## wurtzite GaN in P63mc, calcium-on-gallium substitution neighboring a lithium-on-gallium substitution, charge -2, spin 1/2, about Cs symmetry, nucleus: Ga with 4 N at 1.92 to 1.96 Å, 4.65 Å from the atom with the most spin, mean of 2 alike
DD-PBE0 on HSE06 geometries results
quadrupole coupling eQVzz/h of ⁶⁹Ga: 4.77 MHz
net spin on the atom (in its Voronoi cell): 0.002 electrons

## amorphous In-Ga-Zn oxide (In:Ga:Zn = 1:3:6), O atom (bonded to 1 Ga and 2 Zn; 3.12 Å from the defect) at an O vacancy with one H 2.9 Å away (charge -1; as H on metal; the missing O was bonded to 1 Ga and 3 Zn; the metals nearest to the vacant site are Zn at 1.7 Å, Ga at 1.7 Å, Zn at 1.7 Å, Zn at 2.6 Å and Zn at 2.9 Å)
HSE06 on r2SCAN geometries results
remark: such values missed their lab check; a learned potential made the glass; metals trap two of the electrons, and in HSE06 such forms are almost never as stable as charge +1
quadrupole coupling C_Q of ¹⁷O: 4.77 MHz

## reaction Al(C2H5)3* → Al(C2H5)2* + C2H5* on Al-terminated RuAl(100) precovered with 1.9 chd per nm², 1.61 nm² cell, chd: 1,3-cyclohexadiene
RPBE//rev-vdW-DF2 results
remark: the barrier may be too high, as the path starts above the reactants' lowest state
energy of the transition state relative to the gas-phase reactant: 0.91 eV

## V_O with 2 added H near the a-Al2O3/a-InGa3Zn2O8 interface, 0.7 Å from interface 1 on the amorphous Al2O3 side
r2SCAN meta-GGA results
remark: one site in one model; includes a wider rearrangement of the stack; an unsure charge correction; a lower structure may be missing; the passivant doesn't stay bonded at the defect; a nearby site is lower; a lower state of another sort isn't counted; not checked against measurements
binding energy (positive if bound) relative to 2 separate atoms of interstitial H 4.1 Å into the amorphous Al2O3 (Fermi level at the VBM of amorphous InGa3Zn2O8): 0.24 eV
binding energy (positive if bound) relative to 2 separate atoms of interstitial H 4.1 Å into the amorphous Al2O3 (Fermi level at mid-gap of amorphous InGa3Zn2O8): 0.24 eV
binding energy (positive if bound) relative to 2 separate atoms of interstitial H 4.1 Å into the amorphous Al2O3 (Fermi level at the CBM of amorphous InGa3Zn2O8): 0.24 eV

## anatase TiO2, nickel-on-titanium substitution, overall spin moment 0 μB when the defect charge is 0, 1 μB when it is -1
HISS + one-dimensional multiphonon theory with HSE06 coupling results
remark: the same atoms are lower as another defect; the host also self-traps holes; other routes probably dominate; such values missed their lab check badly, and real capture can be far faster
direct multiphonon capture cross-section at 300 K (hole capture at charge -1): 1.6e-17 cm²

## SiOₓ (amorphous, x = 1.75, cell formula Si40O70), reaction Si-O + H2 → Si-H + H-O of one molecule with one Si-O bond, in the activated complex for reaction at Si in 4-fold O coordination, cleaving a typical 1.62 Å bond to O that links 2 Si at an angle of 125°
r2SCAN+rVV10 results
remark: the glass is a bond-switching model
Bader charge of the attacked Si: 3.22 e
Bader charge of the leaving O: -1.56 e
Bader charge of the molecule's attacking H: -0.61 e
Bader charge of the transferred H: 0.58 e

## Si in Fd-3m, Ti_Si at a 60-degree perfect dislocation, Burgers vector 1/2⟨110⟩, line along ⟨110⟩, glide plane (111), core structure: glide set, with a 5/7 ring and its core atoms paired along the line, one defect per 15.4 Å of line
r2SCAN meta-GGA results
distance from Ti to its nearest atom (at the core, charge 0): 2.46 Å
Löwdin charge of Ti (at the core, charge 0): 0.65 e
distance of its best site from the core's centre (charge 0): 1.6 Å
excess Voronoi volume of its best site in the clean core (charge 0): 2.6 %

## first intermediate in the aqueous cleavage of the Ge-O bond of Ge(OH)3-OSiH3 (a cluster model of SiGe's oxide) by HF, 1 further explicit water, etchant at 1 mol/L, associative path; at this point: adduct
ωB97M-V/SMD//B3LYP-D4 results
remark: a structure keeps a stray imaginary mode
Ge-O Wiberg bond order (bond to the leaving group): 0.70
intrinsic atomic orbital charge on the central Ge: 1.78 e
intrinsic atomic orbital charge on the leaving O: -0.99 e
Ge-F Wiberg bond order (new bond): 0.51

## zircon (ZrSiO4), nitrogen-on-oxygen substitution, overall spin moment 1 μB when the defect charge is 0, 0 μB when it is -1
HSE06 hybrid DFT results
transition level above valence band (0/-1): 2.48 eV
transition level below conduction band (0/-1): 3.98 eV

## SiO2(101) (α-cristobalite, 4.9 single silanols/nm²), band of the Si-O stretch of OH bonded to Si (mixed with the bend of OH bonded to Si; motion of the slab's own bonds; the lower in wavenumber of 2 such; 2 modes per cell) at the reacting site before the step O-SiMe3* + SiH2(NEt2)2 → O-SiH2(NEt2)* + SiMe3(NEt2) (earlier: SiMe3(NMe2) binds at O-H and loses NMe2 as HNMe2), computational cell 1.6 nm² in area
DFT (PBEsol) results
remark: such values missed their lab check in r2SCAN+rVV10
harmonic wavenumber (intensity-weighted mean): 884 cm-1

## As-site-doped AlAs (F-43m) with 6.8×10²⁰ Ge atoms per cm³ (3.12% of that sublattice), periodic neutral impurities, r2SCAN lattice of the undoped host, spin-orbit coupling neglected
TASK on r2SCAN geometries results
remark: not checked against measurements
spectral weight kept by the unfolded band (at the Fermi surface): 62 %
share of the band on Ge (at the Fermi surface): 20 %
share of the band on the replaced atom before doping (at the Fermi surface): 2.6 %

## reaction Ni(CH2CHCH2)(Cp)* → Ni(Cp)* + CH2CHCH2* on Si-terminated NiSi2(111) precovered with 5.2 H per nm², slab area 1.15 × 10⁻¹⁴ cm² per cell
harmonic transition-state theory on optB88-vdW//rev-vdW-DF2 results
remark: the same calculation in rev-vdW-DF2 missed its lab check on clean surfaces' barriers; the layer rearranges into a higher form than its reference, and a lower one may exist; DFT didn't follow the whole path; may be too fast, as any rise to the separated fragments isn't counted
log10 of the forward rate constant in s⁻¹ (200 °C): 8.9
log10 of the forward rate constant in s⁻¹ (300 °C): 9.8
log10 of the forward rate constant in s⁻¹ (400 °C): 10.4
log10 of the reaction probability per collision from the gas (300 °C, if the layer doesn't block it): 0.0